Within r2SCAN+rVV10, the reaction Si-O + CH3OH → Si-OCH3 + H-O of one molecule with one Si-O bond in CH2-bridged OSG (SiCOH) with CH2 at 25% of the bridging sites (modeled as Si32C16O48H32) (at one 1.62 Å bond picked as typical, with the attacked Si bonded to 3 O and 1 C, and the leaving O to 2 Si at an angle of 133° to the bond, before the molecule comes) (remark: the glass is a bond-switching model) is found to have a Bader charge of the attacked Si of 3.15 e and a Bader charge of the leaving O of -1.64 e.

Within HSE06, a Ge vacancy near the interface of SiO2 on Ge(001) (4.9 Å into the Ge from interface 1, at a site bonded to 4 Ge) (remark: one site in one model; one charge is only metastable; not converged with the cell's size; this method missed its lab check) is found to have a transition level above valence band of amorphous SiO2 (-2/-3) of 4.09 eV and a transition level below conduction band of amorphous SiO2 (-2/-3) of 3.38 eV.

The (V(O) + Ca(Ga)) complex in β-gallium sesquioxide (No. 12) (charge +2, spin 1/2, on the Ga site with 4 O at a mean 1.84 Å and the O site with 3 Ga at a mean 1.91 Å, about C1 symmetry, nucleus: O with 3 Ga at 1.85 to 1.99 Å, 2.58 Å from the atom with the most spin) was studied in PBEsol on HSE06 geometries, where its isotropic ¹⁷O hyperfine coupling a equals -18.5 MHz, its axial ¹⁷O hyperfine coupling b (A∥ = a + 2b) equals -28.6 MHz, its quadrupole coupling eQVzz/h of ¹⁷O equals 2.49 MHz and its net spin on the atom (in its Voronoi cell) equals 0.179 electrons.

Within PBEsol ΔSCF on r2SCAN+rVV10 geometries, a C atom (bonded to H, O and 2 C) of intact adsorbed iPrOH on uncovered (100) face of copper (coverage 0.99 per nm²) (remark: not checked against measurements) is found to have a core-level C 1s binding-energy shift (relative to C bonded to H, O and 2 C in gaseous iPrOH, after adding the adsorbate-free surface's work function) of -0.87 eV.

the gas-phase formation of RuF4I and HF from RuF5 and HI by protonolysis was studied in ωB97M-V//ωB97X-D3(BJ) (remark: this method missed its lab check on activation energies), where its activation enthalpy at 298 K (from separated reactants, quartet path) equals -51.2 kJ/mol.

Within harmonic transition-state theory on rev-vdW-DF2, the reaction Cu(hfac)(cod)* → Cu(hfac)* + cod* on Al-terminated θ-CuAl2(001) precovered with 21.9 Cu per nm² (1.83 nm² cell, cod: 1,5-cyclooctadiene, hfac: hexafluoroacetylacetonate) (remark: this method missed its lab check on clean surfaces' barriers; the surface itself rearranges; the layer rearranges into a lower form than its reference; an adsorbed state may be short-lived; it may split as it lands; the barrier may be far too high, as the path may not begin at the reactant's lowest pose; counts from the reactant's rearranged layer; the top may be too high, as its layer is in a higher form than the reactant's; the layer is metastable; only an estimate, as no saddle converged; may be too fast, as any rise to the separated fragments isn't counted) is found to have a log10 of the forward rate constant in s⁻¹ (200 °C) of 7.9, a log10 of the forward rate constant in s⁻¹ (300 °C) of 8.7 and a log10 of the forward rate constant in s⁻¹ (400 °C) of 9.2.

The (Ga(Si) + C(Si)) complex in 4H-carborundum (4H polytype, charge -1, on the Si site with 4 C at 1.89 to 1.90 Å and the Si site with 4 C at 1.88 to 1.89 Å, atom: Ga with 4 C at 1.98 to 2.03 Å, part of the defect) was studied in r2SCAN ΔSCF (remark: such values missed their lab check, which had only other elements), where its core-level Ga 2p binding-energy shift (relative to Ga on Si's site at charge -1) equals -0.03 eV, its initial-state part of the Ga 2p shift (relative to Ga on Si's site at charge -1) equals -0.02 eV and its final-state (screening) part of the Ga 2p shift (relative to Ga on Si's site at charge -1) equals -0.01 eV.

A Zn atom (bonded to 3 O; to 4 O without the defect; 3.70 Å from the defect) at interstitial H (charge -1; as a hydroxyl; nearest metals Zn at 2.5 Å, Zn at 2.5 Å, Zn at 2.8 Å, Zn at 2.9 Å and Ga at 3.0 Å) in amorphous gallium zinc oxide with an atomic Ga:Zn ratio of 1:5 was studied in r2SCAN (remark: such values missed their lab check; a learned potential made the glass; metals trap two of the electrons, and in HSE06 such forms are almost never as stable as charge +1; includes a lasting rearrangement of the glass; the sign means little, as η is near 1), where its quadrupole coupling C_Q of ⁶⁷Zn equals 19.0 MHz and its field-gradient asymmetry η equals 0.93.

the reactant complex of the gas-phase oxidative addition Rh(Me-amd)(CO) + CH4 → RhH(Me-amd)(CH3)(CO) (singlet; Me-amd: N,N'-dimethylacetamidinate) was studied in r2SCAN-D4//ωB97X-D3(BJ) (remark: not checked against measurements), where its enthalpy at 298 K relative to the separated reactants equals -61.2 kJ/mol.

Within r2SCAN, an In atom (bonded to 6 O; 3.81 Å from the defect) at interstitial H (charge -1; as H on metal; nearest metals In at 1.8 Å, Ga at 2.3 Å, In at 2.9 Å, In at 2.9 Å and In at 3.7 Å) in In-Ga-Zn oxide (amorphous, 10:1:1 metal atomic ratio) (remark: such values missed their lab check, which had only other elements; a learned potential made the glass; usually not the lowest form at this charge) is found to have a quadrupole coupling C_Q of ¹¹⁵In of 108 MHz and a field-gradient asymmetry η of 0.80.

The V_Ru–Ar complex in ruthenium monosilicide (No. 221) (Ar next to 8 Si and 6 Ru) was studied in r2SCAN (remark: rough, from a coarse k-mesh), where its relaxation volume equals 15.1 Å³.

Within RPBE, Pt (Fm-3m) (in shear on (110) along [1-10], other stresses relaxed) (remark: sensitive to the electronic smearing) is found to have a true shear stress (at 1.4% shear strain) of 0.55 GPa and a true shear stress (at 3.5% shear strain) of 1.35 GPa.

Within HSE06 on r2SCAN geometries, an O atom (bonded to 3 Ga; 3.68 Å from the defect) at interstitial H (charge +1; as a hydroxyl; nearest metals Zn at 2.4 Å, Ga at 2.6 Å, In at 2.7 Å, Ga at 2.9 Å and Ga at 3.3 Å) in In-Ga-Zn oxide (amorphous, 1:4:1 metal atomic ratio) (remark: such values missed their lab check; a learned potential made the glass) is found to have a quadrupole coupling C_Q of ¹⁷O of 6.01 MHz.

Within binary-encounter-Bethe (BEB) theory on G0W0 levels//ωB97X-D3(BJ), gaseous AlH2(SiMe3) (name: dihydrido(trimethylsilyl)aluminium) (remark: not checked against measurements) is found to have a total electron-impact ionization cross section at 10 eV of 0.217 Å², a total electron-impact ionization cross section at 12 eV of 1.08 Å², a total electron-impact ionization cross section at 15 eV of 3.24 Å², a total electron-impact ionization cross section at 20 eV of 7.84 Å², a total electron-impact ionization cross section at 30 eV of 13.6 Å² and a total electron-impact ionization cross section at 50 eV of 17.4 Å².

Sc on Hf's site next to Y on Zr's site in HfZrO4 (Pc) (polar orthorhombic phase, Hf and Zr in alternate (001) planes, charge -1, spin 1/2, about C1 symmetry, nucleus: Hf with 7 O at 2.04 to 2.22 Å, 2.17 Å from the atom with the most spin) was studied in PBEsol on HSE06 geometries (remark: this charge is never the stable one; the isotropic part lacks core polarization), where its isotropic ¹⁷⁷Hf hyperfine coupling a equals -14.9 MHz and its axial ¹⁷⁷Hf hyperfine coupling b (A∥ = a + 2b) equals -0.37 MHz.

A C atom (in C2H6Ga; bonded to 3 H and Ga; one of 2 alike) of the adsorbed product of the step N-H* + GaMe3 → N-GaMe2* + CH4 on GaN(10-10) slab with each top Ga terminated by a single NH2 and each top N by a single H (coverage 1.01 per nm²) was studied in r2SCAN ΔSCF on r2SCAN+rVV10 geometries (remark: not checked against measurements; the product may have lower forms), where its core-level C 1s binding-energy shift (relative to C bonded to 3 H and Ga in gaseous GaMe3) equals -1.62 eV, its initial-state part of the C 1s shift (relative to C bonded to 3 H and Ga in gaseous GaMe3) equals -0.20 eV and its final-state (screening) part of the C 1s shift (relative to C bonded to 3 H and Ga in gaseous GaMe3) equals -1.42 eV.

Within LDA, wurtzite GaN co-doped with Ca (25% of cation sites) and Nb (12.5% of cation sites) (stress-free, one quasi-random Ga30Ca12Nb6N48 cell, single domain) (remark: not checked against measurements) is found to have a piezoelectric constant e31 of -0.77 C/m², a piezoelectric constant e15 of -0.43 C/m² and a piezoelectric constant e31,f of a clamped film of -1.10 C/m².

B trapped at a vacancy of N in Ti2CN (I41/amd) was studied in PBEsol on rescaled r2SCAN geometries (remark: not checked against measurements), where its log10 of the vacancies per host atom needed to trap half of the B (100 °C) equals -42.6, its log10 of the vacancies per host atom needed to trap half of the B (400 °C) equals -23.8 and its log10 of the vacancies per host atom needed to trap half of the B (800 °C) equals -15.1.

gaseous YCl2(NEt2) (name: dichloro(diethylamido)yttrium) was studied in CCSD(T)//ωB97X-D3(BJ) (remark: not checked against measurements), where its vertical ionization energy equals 8.21 eV, its adiabatic ionization energy equals 7.70 eV, its vertical electron affinity equals 0.16 eV, its adiabatic electron affinity (the anion is rearranged) equals 1.06 eV and its anion vertical detachment energy (the anion is rearranged) equals 1.26 eV.

diffusion of tungsten along the Σ3 (112)[1-10] symmetrical tilt grain boundary in face-centered cubic iridium was studied in r2SCAN (remark: this method missed its lab check), where its energy of the substitutional W above the most stable state of W there equals 0.00 eV and its energy of the pair of substitutional W and a vacancy on Ir sites above the most stable state of W there equals 1.44 eV.

Within r2SCAN+rVV10, a surface W atom (bonded to 10 W, and to C and Al of the adsorbate; 0.1 Å above the adsorbate-free surface's top heavy atom; one of 2 alike) beside intact adsorbed AlEt3 on uncovered (110) face of tungsten (coverage 0.88 per nm²) (remark: at best metastable, as a reacted form is lower) is found to have a shortest bond length W-W of 2.73 Å, a longest bond length W-W of 3.20 Å, a bond length W-C (to the adsorbate) of 2.44 Å and a bond length W-Al (to the adsorbate) of 2.63 Å.

Ge-site-doped SiGe (F-43m) with 7.3×10²⁰ Mn atoms per cm³ (3.12% of that sublattice) (ordered alloy, periodic array of neutral dopants, at the undoped r2SCAN lattice, no spin-orbit coupling) was studied in HSE06 on r2SCAN geometries (remark: not checked against measurements; the valence band edge is ill-defined), where its shift on doping of the lowest level into which the valence band edge splits (majority spin) equals -0.410 eV, its spectral weight of the lowest level into which the valence band edge splits (majority spin) equals 47 %, its shift on doping of the second-lowest level into which the valence band edge splits (majority spin) equals 0.716 eV and its spectral weight of the second-lowest level into which the valence band edge splits (majority spin) equals 50 %.

Within DD-PBE0 on HSE06 geometries, the (V(Al) + Sc(Al)) complex in aluminium nitride (charge 0, spin 3/2, about Cs symmetry, nucleus: Al with 4 N at 1.86 to 1.89 Å, 3.8 Å from the atom with the most spin, mean of 2 alike) is found to have a quadrupole coupling eQVzz/h of ²⁷Al of -3.12 MHz and a net spin on the atom (in its Voronoi cell) of -0.001 electrons.

atomic S on the Mo/Si-terminated tetragonal MoSi2(110) surface (1.9 S atoms/nm², most stable site) was studied in BEEF-vdW on rescaled rev-vdW-DF2 geometries (remark: the same calculation in rev-vdW-DF2 missed its lab check on pure metals), where its adsorption energy (S taken from gaseous H2S minus H2, negative if exothermic) equals -2.00 eV.

Within rev-vdW-DF2, the band of the Si-O stretch of OH bonded to Si (mixed with the bend of OH bonded to Si; motion of the slab's own bonds; 5 modes per cell) at the reacting site before the step O-H* + Si(nPr)Cl3 → O-SiCl3* + C3H8 on α-cristobalite SiO2(101) with a single-silanol density of 4.9 nm⁻² (1.6 nm² cell) is found to have a mean length of the stretching bonds of 1.644 Å.

A gain peak (mostly the antisymmetric As-H stretch of AsH2 bonded to Ge) in the infrared difference spectrum (after less before, reacting groups only, field normal to the surface, 20 cm-1 line width) of the step AsH3(g) → AsH2* + H* (at the two atoms of one dimer (bare Ge and bare Ge)) on clean Ge(001)-(2×1) surface (2.6 nm² cell) was studied in r2SCAN+rVV10 (remark: not checked against measurements; the product may have lower forms), where its infrared intensity gained (per cell, as that of one line of the same height) equals 4.4 km/mol.

Within r2SCAN, Nb self-diffusion along the Σ3 (112)[1-10] symmetric tilt grain boundary in bcc Nb (remark: this method missed its lab check) is found to have an activation energy including any defect formation (along [1-10]) of 3.14 eV and an activation energy including any defect formation (along [11-1]) of 2.93 eV.

TaBr* → Ta* + Br* bond scission on Al-terminated Al3Ta (110) pre-covered with 6.5 Al nm⁻² (1.4 nm² cell) was studied in optB88-vdW//rev-vdW-DF2 (remark: this method puts whole depositions too far uphill; an adsorbed state may be short-lived), where its reaction energy (each species adsorbed separately) equals 0.76 eV.

Within r2SCAN+rVV10, a tetragonal PbZr0.5Ti0.5O3(001) thin film (space group P4mm) with rhodium (001) top and bottom electrodes shorted together (17 cation planes thick, ending in (Zr,Ti)O2, ordered alloy, fcc Rh strained to fit the film, abrupt single-domain model, planes counted from the interface that the polarization points away from) (remark: not checked against measurements; the electrode is strained by up to 6.0%) is found to have a density of states at the Fermi level in cation plane 13 of 0.00016 per eV per cation, a density of states at the Fermi level in cation plane 14 of 0.00053 per eV per cation, a density of states at the Fermi level in cation plane 15 of 0.0047 per eV per cation, a density of states at the Fermi level in cation plane 16 of 0.016 per eV per cation and a density of states at the Fermi level in cation plane 17 of 0.13 per eV per cation.

Within PBEsol ΔSCF on HSE06 geometries, a Zr atom (bonded to 6 O at 2.00 to 2.64 Å and 1 Al at 2.89 Å; 1.8 Å from the defect's centre; 0.3 Å into the amorphous ZrO2 from the interface) at an O vacancy (charge 0; 0.5 Å into the amorphous Al2O3 from the interface) in a stack of amorphous Al2O3 with an amorphous ZrO2 overlayer (remark: atoms' shifts narrowly missed their lab check; one small model of the interface) is found to have a core-level Zr 3d binding-energy shift (relative to the same atom without the defect) of -0.63 eV, an initial-state part of the Zr 3d shift (relative to the same atom without the defect) of -0.27 eV and a final-state (screening) part of the Zr 3d shift (relative to the same atom without the defect) of -0.36 eV.

one Se atom on free-standing monolayer h-BN with a vacancy cluster of one N and its three nearest neighbours was studied in HSE06-D3(BJ) on r2SCAN+rVV10 geometries (remark: barely checked against measurements; bonds of the sheet break open), where its energy relative to an adatom on the pristine sheet (at its deepest site) equals -5.58 eV.

a-In-Hf-Zn-O (In:Hf:Zn = 3:1:2) containing an H_i defect (mean over sites) was studied in DD-PBE0 (remark: a learned potential made the glass; not checked against measurements; in r2SCAN it would probably ionise first at some sites), where its lowest single-hop barrier (charge -1, H moves among the metals) equals 0.96 eV and its lowest single-hop barrier (charge -1, from H on metal to a hydroxyl) equals 1.09 eV.